Within r2SCAN, Mg3SeO6 [R-3] (temp. 300 K) is found to have a median heat-carrier MFP of 50 nm, a median phonon group velocity (heat-carrying modes) of 4.6 km s⁻¹ and a median phonon lifetime (heat-carrying modes) of 10 ps.
Within r²SCAN+rVV10, SrCaAuAs [F-43m] (temp. 300 K) is found to have a median heat-carrier MFP of 5.4 nm, a median phonon group velocity (heat-carrying modes) of 1.7 km s⁻¹ and a median phonon lifetime (heat-carrying modes) of 3.4 ps.
MgMn(CO3)2 [R-3] (at 300 K) was studied in r²SCAN+U, where its median heat-carrier MFP equals 18 nm, its median phonon group velocity (heat-carrying modes) equals 3.5 km s⁻¹ and its median phonon lifetime (heat-carrying modes) equals 4.8 ps.
orthorhombic magnesium germanium nitride (temp. 300 K) was studied in r2SCAN, where its median heat-carrier MFP equals 280 nm, its median phonon group velocity (heat-carrying modes) equals 4.3 km s⁻¹ and its median phonon lifetime (heat-carrying modes) equals 59 ps.
TlBS3 [P21/c] (at 300 K) was studied in r2SCAN, where its median heat-carrier MFP equals 1.9 nm, its median phonon group velocity (heat-carrying modes) equals 1.6 km s⁻¹ and its median phonon lifetime (heat-carrying modes) equals 1.3 ps.
Within r²SCAN+U, Y2NiPdO6 [P2_1/c] (temp. 600 K) is found to have a median heat-carrier MFP of 14 nm, a median phonon group velocity (heat-carrying modes) of 3.1 km s⁻¹ and a median phonon lifetime (heat-carrying modes) of 3.1 ps.
Tl2CdSnTe4 [I-42m] (temp. 300 K) was studied in r²SCAN+rVV10, where its median heat-carrier MFP equals 4.1 nm, its median phonon group velocity (heat-carrying modes) equals 1.2 km s⁻¹ and its median phonon lifetime (heat-carrying modes) equals 4.2 ps.
Within r²SCAN+U, MnFeTi2O6 [P1] (temp. 300 K) is found to have a median heat-carrier MFP of 43 nm, a median phonon group velocity (heat-carrying modes) of 3.8 km s⁻¹ and a median phonon lifetime (heat-carrying modes) of 9.2 ps.